Calculated properties

CaCrTeO₆ (P-31c, no. 163) by r²SCAN => effective hole mass parallel to the ab plane 8.0 m_e
lithium orthoantimonate (Li₃SbO₄) (P2/c, no. 13) by r²SCAN => m_h* at 9° from [101] 1.4 m_e, hole eff. mass (b direction) 5.0 m_e, m_h* at 9° from [10−1] 6.8 m_e
C₁₄H₈O₄ (P2₁/c, no. 14) by r2SCAN+rVV10 => hole eff. mass (b direction) 3.9 m_e, m_h* at 21° from [101] 4.5 m_e, m_h* at 26° from [10−1] 28 m_e
copper strontium tin selenide (SrCu₂SnSe₄) (I222, no. 23) by r2SCAN+rVV10 => hole eff. mass (b direction) 0.29 m_e, hole effective mass along c 0.60 m_e, hole eff. mass (a direction) 0.85 m_e
K₂MgWO₂(PO₄)₂ (P4₁2₁2, no. 92) by r²SCAN => effective hole mass parallel to the ab plane 26 m_e, hole effective mass along c 27 m_e
nickel(II) selenite (NiSeO₃) (C2/m, no. 12) by r2SCAN+U+rVV10 => effective hole mass along a direction 3° from the a axis 4.5 m_e, hole eff. mass (b direction) 5.3 m_e, hole effective mass at 3° from the c* axis 27 m_e
sodium lead uranium bromide Na₂PbUBr₈ (P2/m, no. 10) by r2SCAN+U => hole effective mass along [101] 0.30 m_e, hole eff. mass (b direction) 3.8 m_e, m_h* at 3° from [10−1] 44 m_e
barium lanthanum gallium selenide Ba₂LaGaSe₅ (P-1, no. 2) by r2SCAN+rVV10 => hole effective mass at 9° from the c* axis 0.40 m_e, m_h* (15° from b*) 2.7 m_e, effective hole mass along a direction 8° from the a axis 3.2 m_e
magnesium gold fluoride MgAu₂F₈ (I-4, no. 82) by r²SCAN => effective hole mass parallel to the ab plane 15 m_e, hole effective mass along c 17 m_e
magnesium beryllium sulfide MgBe₂S₃ (Cc, no. 9) by r²SCAN => out-of-plane hole effective mass (⊥ ab) 0.45 m_e, hole eff. mass (a direction) 1.9 m_e, hole eff. mass (b direction) 2.4 m_e
CsTl2F3 (Pmc21) by r2SCAN+rVV10 => hole effective mass along c 0.61 m_e, hole eff. mass (a direction) 2.1 m_e, hole eff. mass (b direction) 6.8 m_e
potassium thallium tantalum oxide K₂TlTaO₄ (Fmm2, no. 42) by r²SCAN => hole eff. mass (b direction) 2.2 m_e, hole effective mass along c 3.2 m_e, hole eff. mass (a direction) 3.4 m_e
zirconium phosphate sulfate (Zr₂(PO₄)₂(SO₄)) (Pc, no. 7) by r²SCAN => effective mass of holes at 10° to the bc-plane normal 9.7 m_e, hole eff. mass (b direction) 30 m_e, hole effective mass at 10° from the c axis 33 m_e
GaBr3 (P21/c) by r2SCAN+rVV10 => hole eff. mass (b direction) 2.3 m_e, hole effective mass at 2° from the c axis 2.6 m_e, effective mass of holes at 2° to the bc-plane normal 8.4 m_e
Sc2V4O9 (P2/c) by r2SCAN+U => m_h* at 2° from [10−1] 10 m_e, effective mass of holes at 21° to the bc-plane normal 16 m_e
Sr₆As₂PCl₃ (C2/m, no. 12) by r2SCAN+rVV10 => hole eff. mass (a direction) 2.6 m_e, hole eff. mass (b direction) 2.6 m_e, out-of-plane hole effective mass (⊥ ab) 4.6 m_e